Simulation summary

Calculations on Tl2PuBrCl4 (#166) with r2SCAN+rVV10 shifted to the HSE06 gap yield a real part of the refractive index at 589 nm with the electric field perpendicular to c of 1.97 and an index of refraction for c-polarized light (589 nm) of 1.95.

With r2SCAN shifted to the HSE06 gap, we obtain for K2Na2Sb2F10·3H2O (#63) an index of refraction along a at a wavelength of 589 nm of 1.55, a refractive index along the b axis at 589 nm of 1.55 and an index of refraction for c-polarized light (589 nm) of 1.51.